DFT results

According to PBE, monoclinic GeSi2C2Sn (Cm) (+0.75% isotropic strain within the (100) plane) has a longest distance from Si to its first shell of neighbours of 2.041 Å and a strain normal to the (100) plane of -0.310 %.